DFT (r2SCAN) run on rhombohedral Ba2PdSe (barium palladium selenide) (space group R-3m, no. 166), neutral Ba vacancy (VBa), 28-atom simulation cell, with respect to the elemental phases (remark: doubtful) finished: formation enthalpy = 5.3 eV
DFT (r2SCAN) run on TiCu7Al5 (space group C2), neutral Cu vacancy (site 3 of 3), 26-atom cell, from the pure elements finished: formation enthalpy = 1.3 eV
hybrid DFT (HSE06) run on tetragonal Ca2AgCu4As3 (calcium silver copper arsenide) (space group P-4m2, no. 115), neutral Ca vacancy (VCa), 30-atom simulation cell, with respect to the elemental phases (remark: doubtful: it includes the strain energy of another functional's geometry) finished: formation enthalpy = 3.3 eV
DFT-LDA run on orthorhombic SrMgCu10 intermetallic (space group Pmmm, no. 47), neutral Cu vacancy (VCu) (site 4 of 5), 24-atom simulation cell, with respect to the elemental phases (remark: doubtful: it includes the strain energy of another functional's geometry) finished: formation enthalpy = 0.8 eV
hybrid DFT (HSE06) run on rhombohedral La8P3Se5 (space group R-3m, no. 166), neutral Se vacancy (VSe) (site 2 of 3), 32-atom simulation cell, with respect to the elemental phases (remark: doubtful: it includes the strain energy of another functional's geometry) finished: formation enthalpy = 4.9 eV
r2SCAN+D3(BJ)-ATM run on triclinic V8GaC4 (vanadium gallium carbide) (space group P-1, no. 2), neutral C vacancy (Vac_C) (site 2 of 2), 26-atom simulation cell, with respect to the elemental phases (remark: doubtful: it includes the strain energy of another functional's geometry) finished: formation enthalpy = 2.6 eV
hybrid DFT (HSE06) run on rhombohedral YScO2 (yttrium scandium oxide) (space group R-3m, no. 166), neutral interstitial O (O_i), 28-atom simulation cell, with respect to the elemental phases (remark: doubtful: it includes the strain energy of another functional's geometry) finished: formation enthalpy = -6.0 eV
TM run on Hf6Zr2CN7 (space group Pmmm), neutral Zr vacancy (next to 2 C and 4 N), 32-atom cell, from the pure elements (remark: doubtful: it includes the strain energy of another functional's geometry) finished: formation enthalpy = 4.2 eV
DFT (PBEsol) run on orthorhombic CaPbTi2O6 (calcium lead titanium oxide) (space group Amm2, no. 38), neutral interstitial O (O_i), 40-atom simulation cell, with respect to the elemental phases finished: formation enthalpy = 0.9 eV
DFT (r2SCAN) run on trigonal Mg3CuAl3Ge2 (magnesium copper aluminum germanide) (space group P31m, no. 157), neutral Al vacancy (VAl), 27-atom simulation cell, with respect to the elemental phases finished: formation enthalpy = 0.9 eV
PET-MAD-S 1.6 (machine-learned potential) run on tetragonal Hf12ZrAl3 intermetallic (space group P4/mmm, no. 123), neutral antisite Zr on the Al sublattice (ZrAl) (site 2 of 2), 32-atom simulation cell, with respect to the elemental phases finished: formation enthalpy = 1.7 eV
hybrid DFT (HSE06) run on monoclinic Na2AcBiSe4 (sodium actinium bismuth selenide) (space group P2/m, no. 10), neutral Na vacancy (VNa) (site 2 of 2), 32-atom simulation cell, with respect to the elemental phases (remark: doubtful: it includes the strain energy of another functional's geometry) finished: formation enthalpy = 3.1 eV
DFT (r2SCAN) run on trigonal Ti2As (titanium arsenide) (space group P31m, no. 157), neutral Ti vacancy (VTi) (12-fold site), As-rich environment, 54 atoms per supercell finished: formation enthalpy = -1.0 eV
DFT (r2SCAN) run on InAuAs2 (space group C2/m), neutral In-on-As antisite, 36-atom cell, from the pure elements finished: formation enthalpy = 0.4 eV
DFT (PBEsol) run on monoclinic Mg2CdZn3S6 (magnesium cadmium zinc sulfide) (space group Cm, no. 8), neutral antisite Cd on the Mg sublattice (CdMg) (site 2 of 2), 24-atom simulation cell, with respect to the elemental phases (remark: doubtful: it relaxed to a cell whose proportions differ from the given one's by over 8%) finished: formation enthalpy = 1.6 eV
r2SCAN+D3(BJ) run on monoclinic Hf5S5Se3Te2 (space group Cm, no. 8), neutral antisite Te on the Se sublattice (TeSe) (site 3 of 3), 30-atom simulation cell, with respect to the elemental phases finished: formation enthalpy = 0.9 eV